Computed values

In experiments on CoSi2 (Fm-3m), the bulk modulus is 158 GPa (298 K, 660 Å film on Si(100), from fitted C11 and C12, Brillouin scattering). When CoSi2 (C2/m) is calculated with r2SCAN meta-GGA, the bulk modulus is 174 GPa.

When SrTlO6Cl (P312) is calculated with GGA-PBEsol, the bulk modulus is 87 GPa.

We ran SevenNet-l3i5 (machine-learned potential) on cubic HfZrCo4 (F-43m, no. 216) and found that its bulk modulus is 186 GPa.

When tetragonal Pt8Cd (I4/mmm, no. 139) is calculated with PET-MAD-S 1.6 (machine-learned potential), the bulk modulus is 202 GPa.

When tetragonal MnCoPd2Pt8 (I4mm, no. 107) is calculated with MACE-MPA-0 (machine-learned potential), the bulk modulus is 220 GPa.

We ran GGA-PBEsol on tetragonal Sc5YN6 (P4/mmm, no. 123) and found that its bulk modulus is 200 GPa.

When trigonal W2NbS5Te (P3m1, no. 156) is calculated with rVV10, the bulk modulus is 56 GPa.

When tetragonal Au5NiBi (P4/mmm, no. 123) is calculated with r2SCAN meta-GGA, the bulk modulus is 114 GPa.